InPN2 [P3m1] by GGA-PBE → density of electronic states g(E) within roughly 0.2 eV on either side of the Fermi level 0.218 states/eV per atom, Fermi velocity averaged over the Fermi surface 4.810 10⁵ m/s
Sb2S [P4/nmm] by PBE+D3(BJ) → V/N 23.5 Å³/atom
α-TiBr3 by vdW-DF2 → magnetic moment per atom 0.25 μ_B/atom
CuBr2 [C2/m], +0.8% biaxial strain in the (001) plane by GFN1-xTB (tight binding) (remark: doubtful: it relaxed to a cell whose proportions differ from the given one's by over 8%) → density of electronic states g(E) within roughly 0.2 eV on either side of the Fermi level 1.066 states/eV per atom, Fermi velocity averaged over the Fermi surface 1.849 10⁵ m/s, strain energy 0.575 meV atom⁻¹, average in-plane stress (tensile positive) 0.584 GPa
Y6ZnSiN8 [Pm] by WC → V/N 15.6 Å³/atom
SnSi11 [P3m1] by GGA-PBE → density of electronic states g(E) within roughly 0.4 eV on either side of the Fermi level 0.074 states/eV per atom
Al2AgCo [P4mm] by r²SCAN → magnetic moment per atom 0.25 μ_B/atom
TiSnS2Se2 [P2/m], on the lattice of SnHfS2Se2 by LDA → density of electronic states g(E) within roughly 0.2 eV on either side of the Fermi level 0.309 states/eV per atom